the ligand substitution reaction of [Ni(H2O)6]²⁺ with C6H6NO6³⁻ that produces [Ni(C6H6NO6)(H2O)2]⁻ and 4 H2O in aqueous medium (ligand, in any protonation state: nitrilotriacetate) was studied in LC-ωPBE-D3(BJ)/SMD//B3LYP-D4 with no outer waters (remark: the same calculation in ωB97M-V/SMD missed its lab check; the method's mean absolute error on like measurements is 8.8 log units), where its common logarithm of the equilibrium binding constant at 25 °C equals 34.9.

the reaction Mo((CH3)3CN)2Cl2* + Si* → Mo((CH3)3CN)2Cl* + SiCl* on Mo(110) was studied in harmonic transition-state theory on rev-vdW-DF2 (remark: this method missed its lab check on barriers), where its log10 of the site-normalized forward rate constant in s⁻¹ at unit coverages, 200 °C equals 1.3, its log10 of the site-normalized forward rate constant in s⁻¹ at unit coverages, 300 °C equals 3.2, its log10 of the site-normalized forward rate constant in s⁻¹ at unit coverages, 400 °C equals 4.6 and its log₁₀(k_−1/s⁻¹), reverse step, per site with θ = 1 for each reacting adsorbate, T = 300 °C equals 8.5.

A surface Cu atom (bonded to H and 9 Cu, and to Si of the adsorbate; 0.1 Å above the adsorbate-free surface's top heavy atom; one of 2 alike) beside the adsorbed product of the step SiH4 → SiH3* + H* on bare Cu(111) (coverage 1.14 per nm²) was studied in PBEsol ΔSCF on r2SCAN+rVV10 geometries (remark: its lab check passed, but had no case like this; the product may have lower forms), where its Cu 2p3/2 BE (vs. EF, one-point calibration to experiment) equals 932.95 eV and its Cu 2p3/2 BE shift from the substrate signal equals 0.14 eV.

Within HSE06+rVV10 on r2SCAN+rVV10 geometries, one Re atom on free-standing monolayer 1H-WSe2 with one W vacancy (remark: the same calculation in r2SCAN+rVV10 missed its lab check; a second code binds it more weakly) is found to have an Eb at the lowest-energy site, relative to the free atom (positive = bound) of 12.36 eV.

Within PBE0-D3(BJ)//ωB97X-D3(BJ), the gas-phase dissociative ionization e⁻ + Hf(NEt2)3 → Hf(NEt2)2⁺ (rearranged) + NEt2 + 2 e⁻ (remark: not checked against measurements) is found to have a thermodynamic threshold energy at 0 K of 8.90 eV.

near-interface trivalent silicon (two Si back bonds, one O back bond), Al2O3 on Si(001) (0.6 Å into the Si from interface 1, the upper (001) face of Si against Al2O3, total charge 0, reaction: Si• + HCl → Si-Cl + H) was studied in r2SCAN (remark: one path at one site in one model; the released atom ends up bonded, not free; the products have a lower arrangement; not checked against measurements), where its relative energy of the final state (zero: separated neutral dangling bond and HCl gas molecule) equals 0.18 eV.

the gas-phase dissociative electron attachment e⁻ + Si(OH)(OEt)3 → Si(OEt)3 + OH⁻ was studied in B2GP-PLYP-D3(BJ)//ωB97X-D3(BJ) (remark: not checked against measurements), where its thermodynamic threshold energy at 0 K equals 4.09 eV.

Within HSE06 on r2SCAN geometries, the F-43m phase of InP with Mg-for-In substitution at 6.25% of the In positions (doping level 1.2×10²¹ cm⁻³) (neutral dopants in a periodic supercell, lattice constants fixed at the undoped r2SCAN+rVV10 values, without SOC) (remark: not checked against measurements) is found to have a Fermi level depth below the valence band maximum (undoped host, rigid-band approximation, same hole concentration) of 0.284 eV and a Fermi-level density of states N(EF) for the same number of holes in rigid host bands of 6.8e+21 per eV per cm³.

PH2* → PH* + H* on Ru(0001) was studied in harmonic transition-state theory on r2SCAN+rVV10//rev-vdW-DF2 (remark: the same calculation in rev-vdW-DF2 missed its lab check on barriers; the saddle is mainly another motion than the bond's breaking), where its log10 of the forward rate constant in s⁻¹ at 200 °C equals 9.2, its log10 of the forward rate constant in s⁻¹ at 300 °C equals 9.8, its log10 of the forward rate constant in s⁻¹ at 400 °C equals 10.2 and its log₁₀(k_−1/s⁻¹), reverse step, per site with θ = 1 for each reacting adsorbate, T = 300 °C equals 3.9.

Within rev-vdW-DF2//r2SCAN+rVV10, the reaction GeH3* + H* → GeH2* + H2(g) (elimination from an adsorbed fragment; the group's H leaves with the other site's H) at neighbouring atoms of two dimers in one row (Ge-GeH3 and Ge-H) on otherwise H-saturated Ge(001)(2×1) (A = 2.56 nm² per surface cell) (remark: not checked against measurements; no saddle was found) is found to have an activation energy barrier (Ea) of 1.75 eV.

A Cl–F defect pair (Cl_C–F_i) in 4H-SiC (lowest-energy configuration for each charge state) was studied in DD-r2SCAN (remark: not checked against measurements), where its (+/0) defect level above the top of the valence band equals 2.65 eV, its dε(+1/0)/dP, referenced to the VBM equals 5 meV/GPa and its pressure dependence of the (+1/0) level depth below EC, d(EC − ET)/dP equals -2 meV/GPa.

The reaction MgBr* + Cl* + HBr(g) → MgBr2* + HCl(g) at a top Mg atom (originally bonded to 5 Cl) on MgCl2 surface with (10-14) orientation (surface area of 1.56 nm² per cell) was studied in r2SCAN+rVV10 (remark: not checked against measurements), where its ΔE_uptake of the ligand equals -0.01 eV.